vdW-DF3-opt2 predicts that Cd incorporated on the Hg sublattice (Cd(Hg)) in HgCu2GeSe2Te2 [C2, monoclinic] (sublattice concentration 1/4) (remark: doubtful: it includes the strain energy of another functional's geometry) has an energy of substitution of -0.65 eV. mBEEF predicts that Sn incorporated on the Sb sublattice (Sn(Sb)) (site 4 of 7) in AlGa5InSb7 [Cm, monoclinic] (sublattice concentration 1/21) (remark: doubtful: it includes the strain energy of another functional's geometry) has an energy of substitution of 0.64 eV. GAM predicts that Ge incorporated on the Ga sublattice (Ge(Ga)) (next to 4 As) in Ga2In2As3Sb [Pmm2, orthorhombic] (sublattice concentration 1/8) (remark: doubtful: the k-mesh, or the interpolation on it, may be too coarse) has an energy of substitution of 0.74 eV. r²SCAN+SOC gives Mg substituting for In (site 4 of 4) in In4Ga4As7Sb [Pm] (1 in 8) (remark: doubtful: it includes the strain energy of another functional's geometry) an energy of substitution of -0.10 eV.